{"compound": "Ag3Zn3Al", "space_group": "P63/m", "method": "PET-OMat-S (machine-learned potential)", "frequency of the lowest Γ-point optical mode (negative values denote imaginary frequencies) [cm⁻¹]": 44.96}
{"compound": "La5PSb4", "space_group": "#139", "method": "PET-MAD-S 1.6 (machine-learned potential)", "frequency of the lowest Γ-point optical mode (negative values denote imaginary frequencies) [cm⁻¹]": 37.44}
{"compound": "Cs2CaSe2", "space_group": "#72", "method": "PET-OMAD-S (machine-learned potential)", "frequency of the lowest Γ-point optical mode (negative values denote imaginary frequencies) [cm⁻¹]": 29.33}
{"compound": "V5W4Cr", "space_group": "#123", "method": "PET-OMat-S (machine-learned potential)", "frequency of the lowest Γ-point optical mode (negative values denote imaginary frequencies) [cm⁻¹]": 35.93}
{"compound": "Hf5Pd3", "space_group": "#123", "method": "MACE-MPA-0 (machine-learned potential)", "frequency of the lowest Γ-point optical mode (negative values denote imaginary frequencies) [cm⁻¹]": 46.20}
{"compound": "Ti2IrO5", "space_group": "#12", "method": "MACE-MPA-0 (machine-learned potential)", "frequency of the lowest Γ-point optical mode (negative values denote imaginary frequencies) [cm⁻¹]": 56.66}
{"compound": "Ta4W4Mo3", "space_group": "#12", "method": "EAM (force field)", "frequency of the lowest Γ-point optical mode (negative values denote imaginary frequencies) [cm⁻¹]": 54.28}
{"compound": "TiRuPtAl", "space_group": "#99", "method": "PBEsol", "frequency of the lowest Γ-point optical mode (negative values denote imaginary frequencies) [cm⁻¹]": 127.1}
{"compound": "La3RuSn", "space_group": "#11", "method": "MACE-MPA-0 (machine-learned potential)", "frequency of the lowest Γ-point optical mode (negative values denote imaginary frequencies) [cm⁻¹]": 37.50}
{"compound": "BaPd2Ge", "space_group": "#166", "method": "PBEsol", "frequency of the lowest Γ-point optical mode (negative values denote imaginary frequencies) [cm⁻¹]": 55.26}
{"compound": "CaPtAl2", "space_group": "#160", "method": "PBEsol", "frequency of the lowest Γ-point optical mode (negative values denote imaginary frequencies) [cm⁻¹]": 129.9}
{"compound": "RbKCl2", "space_group": "#225", "method": "PET-OMAD-S+D3(BJ) (machine-learned potential)", "frequency of the lowest Γ-point optical mode (negative values denote imaginary frequencies) [cm⁻¹]": 105.9}
{"compound": "Mg2Pd2Ga3", "space_group": "#12", "method": "MACE-MPA-0 (machine-learned potential)", "frequency of the lowest Γ-point optical mode (negative values denote imaginary frequencies) [cm⁻¹]": 58.14}
{"compound": "CoPd5", "space_group": "#65", "method": "MEAM (force field)", "frequency of the lowest Γ-point optical mode (negative values denote imaginary frequencies) [cm⁻¹]": 133.7}
{"compound": "TiRuCoGe", "space_group": "#216", "method": "PET-OMat-S (machine-learned potential)", "frequency of the lowest Γ-point optical mode (negative values denote imaginary frequencies) [cm⁻¹]": 192.0}
{"compound": "Ti2TaBi", "space_group": "#123", "method": "PET-OMAD-S (machine-learned potential)", "frequency of the lowest Γ-point optical mode (negative values denote imaginary frequencies) [cm⁻¹]": 97.29}
{"compound": "Ca3Cu4Si2", "space_group": "C2/m", "method": "PET-OMat-S (machine-learned potential)", "frequency of the lowest Γ-point optical mode (negative values denote imaginary frequencies) [cm⁻¹]": 71.67}
{"compound": "Ta5Nb3", "space_group": "P4/mmm", "method": "PBEsol", "frequency of the lowest Γ-point optical mode (negative values denote imaginary frequencies) [cm⁻¹]": 38.37}
{"compound": "Ag2CuSnTe4", "space_group": "#121", "method": "MACE-MPA-0 (machine-learned potential)", "frequency of the lowest Γ-point optical mode (negative values denote imaginary frequencies) [cm⁻¹]": 40.90}
{"compound": "Ir5Al6", "space_group": "#71", "method": "SevenNet-0 (machine-learned potential)", "frequency of the lowest Γ-point optical mode (negative values denote imaginary frequencies) [cm⁻¹]": 52.28}
{"compound": "NaIrS2", "space_group": "#164", "method": "vdW-DF3-opt2", "frequency of the lowest Γ-point optical mode (negative values denote imaginary frequencies) [cm⁻¹]": 122.6}
{"compound": "Zr2TiRuN4", "space_group": "#11", "method": "SevenNet-0 (machine-learned potential)", "frequency of the lowest Γ-point optical mode (negative values denote imaginary frequencies) [cm⁻¹]": 54.08}
{"compound": "La5P4As", "space_group": "#71", "method": "SevenNet-l3i5 (machine-learned potential)", "frequency of the lowest Γ-point optical mode (negative values denote imaginary frequencies) [cm⁻¹]": 64.79}
{"compound": "Co2AgAl3", "space_group": "P4/mmm", "method": "SevenNet-l3i5 (machine-learned potential)", "frequency of the lowest Γ-point optical mode (negative values denote imaginary frequencies) [cm⁻¹]": 44.94}